Calculated properties

* Y$_{0.75}$La$_{2.25}$Ru (Pnma), random alloy: r²SCAN volume 30 Å³ per atom
* (H3O)2MgZr2(SO4)6·2H2O (P1): r²SCAN+rVV10 nearest neighbours (H–O) 0.96 Å, nearest neighbours (S–O) 1.43 Å, nearest neighbours (Mg–O) 1.97 Å, nearest neighbours (Zr–O) 1.99 Å
* GeS$_{2}$O$_{6}$(0 1 0) slab (P2$_{1}$/c), outermost layer O, subsurface O, S, O and Ge: r²SCAN surface energy 0.7 J/m²
* LiC$_{2}$O$_{2}$ (C2/m), fluorine substitutional on oxygen (F$_{\mathrm{O}}$), Wyckoff 4i, x = 0.19, y = 0, z = 0.13, growth conditions giving the defect its lowest formation energy: r²SCAN with HSE06 band edges formation energy with Fermi level in mid gap 2.95 eV